Computed values

Compound, Space group, Theory, Remark, Volume [Å³/atom]
Ag₂CuIn₄, C2/m, DFT (PBEsol), -, 20.6
CoPdNi4, Cmmm, HSE06 hybrid DFT, doubtful: the cell isn't fully relaxed, 12.4